According to TM, AuIn2Sn2Sb (#166) has a density of states within about 0.2 eV of the Fermi level of 0.411 states/eV per atom. According to TM, the (110) surface of SrHfPd2 (P4/mmm) (9.6 Å film) has a density of states within about 0.2 eV of the Fermi level of 0.703 states/eV per atom. According to r²SCAN+SOC, a (110) slab of Ir4CuAl5 (#123) (slab thickness = 8.4 Å) has a density of states within about 0.2 eV of the Fermi level of 0.385 states/eV per atom. At the PBEsol level, a (100) slab of Mg7InSn2 (#139) (slab thickness = 7.2 Å) shows a density of states within about 0.2 eV of the Fermi level of 0.323 states/eV per atom. According to r2SCAN, a (010) film of Ba2Ag2Sn (ca. 13 Å thick, in the ordered crystal's own setting, outermost Ag sites occupied by Cu) has a density of states within about 0.2 eV of the Fermi level of 0.371 states/eV per atom. At the vdW-DF2 level, the (100) surface of LaRuPdSi2 (I-4m2) (6.2 Å film) shows a density of states within about 0.2 eV of the Fermi level of 0.736 states/eV per atom. At the r²SCAN+D4 level, a (11-20) slab of SrAu2AgZn2 (#164) (slab thickness = 6.7 Å) (remark: doubtful) shows a density of states within about 0.2 eV of the Fermi level of 0.259 states/eV per atom. According to HISS+SOC, a (100) slab of MgY2Ga2 (#127) (slab thickness = 14.6 Å) has a density of states within about 0.2 eV of the Fermi level of 0.550 states/eV per atom. According to r2SCAN, a (110) film of GdCu (ca. 12 Å thick) has a density of states within about 0.2 eV of the Fermi level of 0.929 states/eV per atom, a spin polarisation near the Fermi level of 17.71 % and a largest spin moment on one atom of 7.337 μB. According to HSE06+D3(BJ), a sheet of NbMo3S8 (#8) (number of layers: 2) has a density of states within about 0.2 eV of the Fermi level of 0.193 states/eV per atom. According to PBEsol, CoNi5 (P-6m2) has a density of states within about 0.2 eV of the Fermi level of 1.557 states/eV per atom, a spin polarisation near the Fermi level of -79.05 %, a shear modulus (Hill average) of 96.17 GPa, a Young's modulus (Hill average) of 253.6 GPa, an elastic constant C11 of 391.7 GPa and an elastic constant C12 of 174.9 GPa. According to PBEsol+SOC, a (110) slab of Co3Zn (#123) (slab thickness = 3.6 Å) has a density of states within about 0.2 eV of the Fermi level of 1.417 states/eV per atom, a largest spin moment on one atom of 1.753 μB and a largest orbital moment on one atom, in size of 0.125 μB. At the r²SCAN+SOC level, a (10-10) slab of La3In2Ga (#164) (slab thickness = 14.1 Å) shows a density of states within about 0.2 eV of the Fermi level of 0.565 states/eV per atom. According to PBEsol, a (110) slab of HfTiFeIr (#216) (slab thickness = 8.8 Å) has a density of states within about 0.2 eV of the Fermi level of 0.588 states/eV per atom and a largest spin moment on one atom of 0.001 μB. At the LDA level, the (110) surface of Hf2TaNi (P4/mmm) (13.2 Å film) shows a density of states within about 0.2 eV of the Fermi level of 0.961 states/eV per atom. According to OFR2, Y5SbBi4 (#87) has a density of states within about 0.2 eV of the Fermi level of 0.130 states/eV per atom. According to r²SCAN+rVV10, a (001) slab of YPo (#225) (slab thickness = 15.6 Å) has a density of states within about 0.2 eV of the Fermi level of 0.371 states/eV per atom. According to WC, a (100) slab of ScAu3 (#59) (slab thickness = 9.6 Å) has a density of states within about 0.2 eV of the Fermi level of 0.487 states/eV per atom. At the WC level, a (010) slab of Ti3Ge (#63) (slab thickness = 9.1 Å) shows a density of states within about 0.2 eV of the Fermi level of 1.142 states/eV per atom. At the HSE06 level, the (100) surface of Y4N3 (I4/mmm) (7.3 Å film) shows a density of states within about 0.2 eV of the Fermi level of 0.360 states/eV per atom. At the LDA level, a (110) slab of BaMg3 (#225) (slab thickness = 22.0 Å) shows a density of states within about 0.2 eV of the Fermi level of 0.784 states/eV per atom. According to PBEsol, a (010) slab of Pt2GeSi (#26) (slab thickness = 12.0 Å) has a density of states within about 0.2 eV of the Fermi level of 0.443 states/eV per atom. At the r2SCAN level, a (001) film of HfCrP (thickness of about 8 Å, with substitution of the outermost Hf by Nb) (remark: doubtful) shows a density of states within about 0.2 eV of the Fermi level of 0.527 states/eV per atom, a spin polarisation near the Fermi level of -1.75 % and a largest spin moment on one atom of 3.008 μB. At the HSE06 level, a (110) film of MgZrZn2 (thickness of about 12 Å, with substitution of the outermost Mg by Ag) shows a density of states within about 0.2 eV of the Fermi level of 0.461 states/eV per atom.